Crystal; Space group; System; Theory; Result
CdHgBr4; C2/m; -; PBEsol0; theoretical minimum direct energy gap 3.532 eV
Bi₃SbSeTe₅; Cm; +1% biaxial strain in the (100) plane; GFN1-xTB (tight binding); "ΔE vs. the undeformed cell 1.087 meV/atom; mean in-plane stress σ_∥ (positive = tensile) 0.578 GPa"